With r²SCAN+rVV10, we obtain for 3-hexyne adsorbed on bare (110) face of tungsten (1.13 nm² cell) a shortest distance from the molecule's C to the surface's W of 2.14 Å, a max. intramolecular C-C elongation (adsorbed vs. gas phase) of 18 % and a net charge of the adsorbed molecule by Bader charge analysis of -1.23 e.